DFT results

- H-loss channel forming WHCl⁻ in DEA to gaseous WH₂Cl: ωB97M-V//ωB97X-D3(BJ) (remark: not checked against measurements) thermodynamic threshold (T = 0 K) 1.62 eV
- Ge(100)-(2×1) with 0.5 ML OH and 0.5 ML H (one of each on every dimer, OH all on one side of the row), band of the O-H stretch of OH bonded to Ge and Hf (one mode per cell) at the reacting site after the step O-H* + HfCl4 → O-HfCl3* + HCl, cell covering 1.3 square nanometres: DFT (PBEsol) (remark: the product may have lower forms) harmonic normal-mode frequency 3463 cm^-1
- silanol-terminated SiO₂(101) in the α-cristobalite structure, αOH = 4.9 OH/nm² (single silanols only), reaction O-H* + Si2H6 → O-SiH3* + SiH4 (first ligand exchange), cell cross-section 1.63 nm² parallel to the surface: ωB97M-V//r2SCAN+rVV10 with a CCSD(T) cluster correction (remark: r2SCAN+rVV10 missed its lab check on barriers; a lower path may exist) Ea from the adsorbed state 1.96 eV, apparent activation energy (TS relative to the separated reactants) 1.57 eV, Ea,rev (from adsorbed products) 2.96 eV, effective energy barrier including the desorption step (largest climb from any state to any later state) 1.96 eV
- gas-phase fragmentation of the MoH anion to H⁻ and neutral Mo: ωB97M-V//ωB97X-D3(BJ) (remark: not checked against measurements; a ground state's spin is unsure) energy change on dissociation at 0 K 2.13 eV
- ZnInGaO4 (R3m), Cr on Zn's site: DD-RSH-CAM (remark: less sure for a partly filled d or f shell; a charge may not be stable; the carriers may be the host's own; the host's gap may be too wide; this method missed its lab check) E(4+/3+) - E_VBM 0.07 eV, E_CBM - E(4+/3+) 4.39 eV
- individual manganese adatom on the surface of monolayer 1T-HfS₂: HSE06//r2SCAN+rVV10 (remark: the same calculation in r2SCAN+rVV10 missed its lab check on barriers; the program warned about an electronic state; may depend on the cell and k-mesh) activation energy for adatom hopping along the easiest direction 0.516 eV
- TiO₂/HfO₂ superlattice (rutile phase, (101) stacking), 1 and 1 cation planes in turn, stress-free, space group Pc, the ideal rutile cell's axes, single domain at 0 K and fixed strain: DFT-LDA (remark: the same calculation in r2SCAN+rVV10 missed its lab check; the cell is polar, so this may be a frozen ferroelectric's response; undoped rutile TiO2 comes out much too soft) finite-field dielectric constant along the stacking direction between ±1 MV/cm 50.1, induced polarization perpendicular to the layers at E = 1 MV/cm 4.35 μC cm⁻², Wst (1 MV/cm, E ⊥ layers) 2.17 J/cm³
- Cl_O in amorphous In-Ga-Zn-O (In:Ga:Zn = 2:2:1), O position with first-shell In at 2.04, 2.06, 2.07 Å in the undefected host, EF at the CB minimum, (1/2)Cl₂ and (1/2)O₂ as energy references: HSE06 hybrid DFT (remark: a learned potential made the glass; not checked against measurements; one site in one model) defect formation energy E^f[X^q] for q = +1 2.67 eV, defect formation energy E^f[X^q] for q = -1 4.10 eV
- a-Al₂Sc, generated by melt quenching: r2SCAN on PBEsol geometries (remark: a learned potential made the glass) approximate Al share of the PDOS at EF 19 %, approximate Sc share of the PDOS at EF 81 %
- surface-hydroxylated m-ZrO₂(-111) (4.5 OH_br/nm²), N atom (in C6H18N3Zr; bonded to 2 C and Zr, and to Zr of the surface; one of 2 alike) of the adsorbed product of the step O-H* + Zr(NMe2)4 → O-Zr(NMe2)3* + HNMe2, surface coverage 0.75 nm⁻²: PBEsol ΔSCF on r2SCAN+rVV10 geometries (remark: its lab check passed, but had no case like this; the product may have lower forms) EB(N 1s) (adsorbate-free surface E_vac = 0, calibrated to one experimental line) 402.78 eV
- clean Cu(111), reaction benzotriazole → C6H4N3* + H* (by N-H scission), cell footprint 0.88 nm²: r2SCAN+rVV10 (remark: not checked against measurements) E(adsorbed products) − E(separated reactants) -1.35 eV
- freestanding Hf₀.₅Zr₀.₅O₂ membrane with (101) faces and 8 cation layers, derived from the polar oIII polymorph (Pca2_1), polar axis: c, cation order: alternating Hf/Zr planes, in-plane lattice: relaxed, areas: as cut, adsorbates: none, face labels: by as-cut polarization: r2SCAN+rVV10 (remark: not checked against measurements; the film left that phase as it relaxed, and what it became depends on the search) cation sublattice layer spacing L7–L8 (L1 at the positive face of the polarization P) 1.784 angstrom